Calculations on the initial uptake of HfCl4 after the inhibitor trichloro(propyl)silane (100 Pa; a layer with a one-molecule gap in each cell wherever it stays) on bare W(110) as against amorphous SiO$_{2}$ with 4.1 × 10¹⁴ OH/cm² (partial pressure of the precursor: 10 Pa) with transition-state theory on r2SCAN+rVV10 (no better than guessing on published processes) (remark: this method missed its lab check on sticking probabilities; first steps on ideal surfaces, not a film's selectivity; one patch of a glass that a learned potential made; the slab has a lower form; this approach missed its lab check on selectivity; uptake on W(110) is rough) yield a log10 of the uptake rate on W(110) over that on SiO2 (150 °C) of 0.0 and a log10 of the uptake rate on W(110) over that on SiO2 (250 °C) of 0.0.